First-principles data

formula  symmetry  method  result
Hf2TiN3  I4/mmm, No. 139  r2SCAN  shortest Hf–N distance 2.13 Å; shortest Ti–N distance 2.22 Å
LaZn7Al5  Imm2, No. 44  r2SCAN  imaginary part of the interband dielectric function at 3 eV 15; imaginary part of the interband dielectric function at 5 eV 4.3